First-principles data

crystal; space group; system; method; remark; result
wurtzite AlN; P63mc; Hf on Al's site next to O on N's site, charge +1, spin 1/2, about C1 symmetry, nucleus: N with 4 Al at 1.88 to 1.89 Å, 3.55 Å from the atom with the most spin; r²SCAN on HSE06 geometries; in a test radical the isotropic part was over 25% off the all-electron value; "a_iso(¹⁴N) 31.3 MHz; dipolar hyperfine coupling T of ¹⁴N (A∥ = A_iso + 2T) 2.55 MHz"
gaseous W(C6H6)(CO)3; -; name: (benzene)tricarbonyltungsten; G0W0@ωB97X-D3(BJ)//ωB97X-D3(BJ); not checked against measurements; "EB of occupied level 1 (numbered from the HOMO, degenerate levels grouped) 7.3 eV; EB of occupied level 2 (numbered from the HOMO, degenerate levels grouped) 11.2 eV; EB of occupied level 3 (numbered from the HOMO, degenerate levels grouped) 13.3 eV; EB of occupied level 4 (numbered from the HOMO, degenerate levels grouped) 13.8 eV; EB of occupied level 5 (numbered from the HOMO, degenerate levels grouped) 14.4 eV; EB of occupied level 6 (numbered from the HOMO, degenerate levels grouped) 14.7 eV"
clean (111) surface of Cu₂O; -; C atom (bonded to 3 H and C) of intact adsorbed EtOH, adsorbate coverage of 0.81 per nm²; PBEsol ΔSCF on r²SCAN+rVV10 geometries; "not checked against measurements; another termination may be more stable; the surface is metastable, as it has a lower form; includes a rearrangement of the slab"; C 1s CLS vs. C bonded to 3 H and C in gas-phase ethanol -0.47 eV
antiferrodistortive SrTiO₃; -; Co on the Ti site, charge 0, spin 1/2, about C1 symmetry, nucleus: O with 1 Co at 1.91 Å, 1 Ti at 1.98 Å and 4 Sr at 2.66 to 2.77 Å, 1.91 Å from the atom with the most spin; hybrid DFT (HSE06); some of the distortion may be the host's own; "¹⁷O Fermi contact term 1.75 MHz; anisotropic ¹⁷O hyperfine coupling constant b (A∥ = a + 2b) 6.63 MHz; ¹⁷O quadrupolar coupling constant CQ -6.47 MHz; asymmetry of the EFG tensor 0.01; spin-up minus spin-down electron count in the atom's Voronoi cell -0.048 electrons; s-orbital spin population in the atom's PAW sphere -0.001 electrons"
protolytic elimination of HCl from Ru(OH)Cl₃ + H₂O to form Ru(OH)₂Cl₂ in the gas phase; -; -; transition-state theory with Eckart tunneling on r²SCAN-D4//ωB97X-D3(BJ); the same calculation in ωB97M-V missed its lab check on rates; "log10 of the high-pressure-limit rate constant (cm³ molecule⁻¹ s⁻¹) at 100 °C -13.4; log10 of the high-pressure-limit rate constant (cm³ molecule⁻¹ s⁻¹) at 200 °C -13.4; log10 of the high-pressure-limit rate constant (cm³ molecule⁻¹ s⁻¹) at 300 °C -13.4; log10 of the high-pressure-limit rate constant (cm³ molecule⁻¹ s⁻¹) at 400 °C -13.4"
the gas-phase protolysis SiCl2(NH2)2 + NH3 → SiCl(NH2)3 + HCl; -; -; ωB97M-V//ωB97X-D3(BJ); -; "enthalpy change from reactants to products at 298 K 32.1 kJ/mol; Gibbs free energy change for the reaction at 100 °C and 1 bar 33.4 kJ/mol; Gibbs free energy change for the reaction at 200 °C and 1 bar 33.4 kJ/mol; Gibbs free energy change for the reaction at 300 °C and 1 bar 33.3 kJ/mol; Gibbs free energy change for the reaction at 400 °C and 1 bar 33.0 kJ/mol"
amorphous GaZnO_x (Ga/Zn = 2/1); -; "Ga atom (bonded to 4 O; 3.87 Å from the defect) at an O vacancy (charge 0; the missing O was bonded to 3 Ga; nearest metals Ga at 1.4 Å, Ga at 1.6 Å, Ga at 2.0 Å, Zn at 3.4 Å and Ga at 3.5 Å)"; HSE06 on r²SCAN geometries; "such values missed their lab check; a learned potential made the glass"; ⁷¹Ga quadrupole coupling C_Q (eQV_zz/h) 20.4 MHz
Si0.5Ge0.5(100)-(2×1), with one H on each dimer atom; -; "etch step (*Ge)SiF3 + HF(g) + H2O(g) → *GeH + H2O(g) + SiF4(g) (HF breaking the last Si-Ge back bond, with H2O as the proton's relay; once the site has reacted with 2 HF), at a site where one Si atom starts bonded to F at 1.58, F at 1.59, F at 1.59, Ge at 2.37 Å, 1.22 nm² cell"; transition-state theory on HSE06-D3(BJ)//r²SCAN+rVV10; "r2SCAN+rVV10 missed its lab check on barriers; a lower path may exist; one random arrangement of the alloy"; "base-10 logarithm of the forward rate constant in s⁻¹ at 25 °C, with the adsorbed state as the initial state -9.1; base-10 logarithm of the forward rate constant in s⁻¹ at 250 °C, with the adsorbed state as the initial state -0.6; base-10 logarithm of the forward rate constant in s⁻¹ at 600 °C, with the adsorbed state as the initial state 3.8"
gaseous Nb(tBu)Cl4⁻; -; doublet, anion of: (tert-butyl)tetrachloroniobium; ωB97X-D3(BJ); -; ZPVE 3.426 eV
CdI2-type HfS₂; -; Pd on the Hf site; r²SCAN+rVV10; "the spin is unsure; a lower state may be missing"; "number of unpaired spins in charge state -1 1; number of unpaired spins in charge state -2 0.0; local magnetic moment on the Pd atom in charge state -1, within its PAW sphere 0.42 μ_B"
CH₃ adsorbed on the Mo(110) surface precovered with 5.3 × 10^14 Cl atoms/cm²; -; surface cell area 1.12 nm²; optB88-vdW//rev-vdW-DF2; "the same calculation in rev-vdW-DF2 missed its lab check on clean surfaces; the layer rearranges into a higher form than its reference, and a lower one may exist"; "adsorption energy (negative values indicate binding) -1.99 eV; shift in adsorption energy vs. the clean surface (positive if weaker) 0.58 eV"
substitutional O on N sites at the (101̄1) twin boundary of WC-type TaN; -; solute swapped for a N atom 0.9 Å from the plane of the boundary, one per 0.90 nm² of boundary area; DFT (r2SCAN); not checked against measurements; ΔE_seg from a substitutional site in bulk TaN (negative = attractive) -0.68 eV
rhombohedral perovskite LaAlO₃; -; H–F complex (Hᵢ–F_O), charge 0, C1 symmetry, local vibrational mode: the 2nd highest of 3; HSE06 at r²SCAN's lattice; -; harmonic wavenumber for a supercell of 80 lattice sites with single-k-point sampling 1387 cm-1
decomposition of SiH₂CH₂CHCH₂* into SiHCH₂CHCH₂* and H* over Ni/Si-terminated NiSi(010) (lattice constants ordered b < a < c); -; -; optB88-vdW//rev-vdW-DF2; the same calculation in rev-vdW-DF2 missed its lab check; energy barrier for the surface reaction from the adsorbed initial state 0.27 eV
one He atom on free-standing monolayer 1H-WS2 with a vacancy of one W and three of its S neighbours (cut from the upper face); -; at its physisorption minimum on the upper side; HSE06-D3(BJ) on r²SCAN+rVV10 geometries; the defect has reconstructed, with an atom moved to another site; computed E_gap(Γ) for a sheet supercell of 77 atoms 1.38 eV
intermediate of the gas-phase ligand exchange Si(CH3)3(N(CH3)2) + SiCl(CH3)3 → SiCl(CH3)2(N(CH3)2) + Si(CH3)4; -; singlet, whose only reacting bonds are the old Si-C and the new Si-C; ωB97M-V//ωB97X-D3(BJ); not checked against measurements; ΔH_298 with respect to the isolated reactants 182.7 kJ/mol
interfacial N dangling bond backed by three Ga, with H added, in Si₃N₄/GaN(11̄00); -; distance from interface 2 into the GaN: 1.1 Å; DFT (r2SCAN); "one site in one model; a lower structure may be missing; not checked against measurements"; final-minus-initial energy of the passivation reaction, exchanging atoms with molecular H₂, at EF = Ev + Eg/2 of GaN -2.14 eV
amorphous In-Ga oxide (In:Ga = 1:5); -; O atom (neighbours Ga at 1.88 Å (which has 5 O), Ga at 1.91 Å (5 O), Ga at 1.95 Å (5 O)), defect-free, quenched sample 2, 1 eV broadening, energy scale calibrated to ZnO's measured peak; r²SCAN with a full core hole; "such values missed their lab check; a learned potential made the glass"; "photon energy at which the O K-edge absorption cross section first reaches 0.25 Mb 532.49 eV; O K-edge XAS centroid (528–548 eV) 539.05 eV; position of the 1st of 4 absorption peaks at the O K edge 534.1 eV; O K-edge absorption peak energy (2nd of 4 peaks) 536.9 eV; E_peak (O K-edge absorption, peak 3 of 4) 540.7 eV; 4th peak energy in O K-XANES (of 4 peaks) 544.8 eV"
AlCl3 adsorbed on Al/Sc-terminated Al3Sc(111) precovered with 3.0 (Cp) per nm²; -; 2.03 nm² cell; RPBE//rev-vdW-DF2; "the same calculation in rev-vdW-DF2 missed its lab check on clean surfaces; the surface itself rearranges; may include a further rebuilding of the surface"; adsorption energy (negative values indicate binding) -0.13 eV
Hf diffusion within the Σ5 symmetric tilt grain boundary with (210) boundary plane and [001] tilt axis in fcc Cu; -; -; DFT-PBEsol; the same calculation in r2SCAN missed its lab check; "energy of substitutional Hf relative to the lowest-energy Hf configuration there 0.33 eV; energy difference between the substitutional Hf–vacancy pair on Cu sites and the most stable state of Hf there 0.00 eV; excess energy of interstitial or interstitialcy Hf over the most favorable Hf state there 0.41 eV"
ScAl; Pm-3m; dissolved Ir, rich limits set by the pure elements or spontaneous vacancies, ignoring other compounds; DFT (r2SCAN); "this method missed its lab check; may not be converged with the cell's size; this route is in doubt"; "equilibrium Ea for Sc-vacancy-assisted diffusion from the ground-state site, Sc-rich 4.54 eV; activation energy for Sc-vacancy-mediated diffusion at equilibrium under Al-rich conditions, referenced to the most stable site 1.59 eV"
single sulfur adatom supported on monolayer ZrS₂ in the 1T phase; -; -; DFT-PBEsol; the same calculation in r2SCAN+rVV10 missed its lab check on barriers; minimum activation energy for surface diffusion by hopping 0.498 eV
gas-phase abstraction MoH2(EtCp)2 + OH → MoH2(cyclo[C(CHCH3)CHCHCHCH])(EtCp) + H2O; -; -; transition-state theory with Eckart tunneling on ωB97M-V//ωB97X-D3(BJ); "not checked against measurements; overstated, as the saddle lies below the reactants"; "log10 of the high-pressure-limit rate constant (cm³ molecule⁻¹ s⁻¹) at 100 °C -9.3; log10 of the high-pressure-limit rate constant (cm³ molecule⁻¹ s⁻¹) at 200 °C -9.6; log10 of the high-pressure-limit rate constant (cm³ molecule⁻¹ s⁻¹) at 300 °C -10.1; log10 of the high-pressure-limit rate constant (cm³ molecule⁻¹ s⁻¹) at 400 °C -10.4"
bare β-Ga2O3(010); -; "surface O atom (bonded to Ga, and to C of the adsorbate; 0.4 Å above the adsorbate-free surface's top heavy atom) beside intact adsorbed hexafluoroacetylacetone (enol), coverage 0.73 per nm²"; r²SCAN on r²SCAN+rVV10 geometries; "the surface is metastable, as it has a lower form; at best metastable, as a reacted form is lower; a bond of the surface opens"; "Q_Bader of O (ground state) -1.22 e; Q_Bader of O (final state, incl. core-hole charge) -0.73 e"
a vacancy of Mo beside O on Se's site in free-standing monolayer 2H-MoSe2; -; -; rev-vdW-DF2; not checked against measurements; formation energy when neutral (from O2 gas, bcc Mo and solid Se) 3.81 eV
ZrSiO4; I41/amd; Na on Si's site; DFT (r2SCAN); this charge state isn't settled; "distance between Na and its nearest neighbor O in the 0 charge state 1.99 Å; off-center displacement of Na (charge state 0) 1.46 Å; distance between Na and its nearest neighbor O in the -2 charge state 1.95 Å; off-center displacement of Na (charge state -2) 0.36 Å; distance between Na and its nearest neighbor O in the -3 charge state 1.96 Å; off-center displacement of Na (charge state -3) 0.01 Å"
porous OSG (SiCOH) with CH3/Si = 2/3 (Si₂₇C₁₈O₄₅H₅₄ cell); -; reaction Si-O + H2S → Si-SH + H-O of one molecule with one Si-O bond, at one 1.63 Å bond picked for a low product, with the attacked Si bonded to 3 O and 1 C, and the leaving O to 2 Si at an angle of 151° to the bond, with the molecule beside it, before it reacts; r²SCAN+rVV10; the glass is a bond-switching model; "Si–O distance for the scissile bond (attacked to departing atom) 1.63 Å; distance of the molecule's sulfur atom from the attacked silicon atom 6.40 Å; d(S_molecule–H_transferred) 1.34 Å; separation between the departing oxygen and the hydrogen being transferred 6.19 Å"
shorted parallel-plate capacitor made of (0001)-oriented WZ Zn₀.₆₇Mg₀.₃₃O and (001)-oriented, aluminum-terminated CoAl electrodes; -; 8 cation planes thick, ordered alloy with zigzag chains of the rarer cation, CsCl-type CoAl strained to fit the film, single domain, at the interface that the polarization points away from; r²SCAN+rVV10; "not checked against measurements; an interface reacted"; "number of contacts per unit area between film O and electrode Al atoms 11.0 per nm²; d_min(O_film–Al_electrode) 1.79 Å; mean separation of film O and electrode Al atoms in contact across the interface 1.81 Å; number of contacts per unit area between film Zn and electrode Al atoms 1.2 per nm²; d_min(Zn_film–Al_electrode) 2.56 Å; mean separation of film Zn and electrode Al atoms in contact across the interface 2.56 Å"
intermediate 2 for H₃O⁺-promoted hydrolysis of the Ge–O bond of Ge(OH)₃–OGe(OH)₃, a cluster model of GeO₂, in water; -; "4 further explicit waters, etchant at 1 mol/L, associative path; at this point: adduct"; B3LYP-D4/C-PCM; -; length of the Ge–O bond to the leaving group 1.996 Å
an extra La atom in amorphous Ta75Si25; -; relaxed from the largest voids, mean over sites; RPBE on r²SCAN geometries; "the same calculation in r2SCAN missed its lab check; a learned potential made the glass; other atoms move most in some hops; single hops understate the barrier to diffusion"; "single-hop diffusion barrier, easiest hop 2.16 eV; saddle-point solution energy of the lowest-barrier hop vs. bulk La 5.15 eV"
attack of aqueous H₃PO₄ that severs the Zn–O bond of Zn(OH)(H₂O)₂–OGa(OH)₂(H₂O) (a molecular model of indium, gallium, zinc or tin oxides such as IGZO or ITO); -; 3 added explicit waters, c(etchant) = 1 mol/L, via initial addition of the new group to the metal; ωB97M-V/C-PCM//B3LYP-D4; "this method missed its lab check; the change with temperature is unreliable; the metal has fewer neighbors than in many solids, so may react far more easily than its film; the metal may hold too few waters; ωB97M-V's barriers on metals are below measured ones; forms with a further bridge, which can be much lower, were left out"; "log10 of the pseudo-first-order Eyring rate constant per bond in s⁻¹ at 80 °C and 1 mol/L etchant 7.4; log10 of the pseudo-first-order Eyring rate constant per bond in s⁻¹ at 160 °C and 1 mol/L etchant 8.1"
amorphous In-Zn oxide (In:Zn = 1:5); -; O atom (bonded to 1 In and 3 Zn at 2.02 to 2.09 Å), defect-free, quenched sample 5; DFT (r2SCAN); "such values missed their lab check; a learned potential made the glass"; "NQCC C_Q for ¹⁷O -2.97 MHz; asymmetry ηQ of the quadrupole coupling tensor 0.07"